Calculated properties

With r²SCAN, we obtain for I_i in tetragonal titanium aluminum nitride (TiAlN2) [I4_1/amd] (I replaces N and the displaced N goes off-lattice (lowest-energy site), neighbours 3 Al/3 Ti/11 N) a QTAIM atomic charge q(I) of -0.84 e and a V_Bader(I) of 20.6 Å^3.

Calculations on an I atom (bonded to 2 Hf of the surface) of reacted SiI4 (split into I3Si (on Hf and O) and I (on Hf)) on bare, unpassivated (-111) surface of the monoclinic polymorph of HfO2 (adsorbed at a surface density of 0.76 × 10¹⁴ per cm²) with r²SCAN on r²SCAN+rVV10 geometries (remark: other products may be lower) yield a ground-state QTAIM charge of I of -0.64 e, a Bader charge on I in the core-hole state, including the charge of the hole of 0.07 e and an increase in the adsorbate's Bader electron population with the core hole (an overestimate of the charge transfer) of 0.25.